Calculated properties

* intermetallic Mg2ZnCu3 (R-3m): SevenNet-0 (machine-learned potential) (remark: without LO-TO splitting) highest zone-center phonon 285 cm-1
* wurtzite CdSe (P63mc): Stillinger-Weber (force field) (remark: without LO-TO splitting) highest zone-center phonon 260 cm-1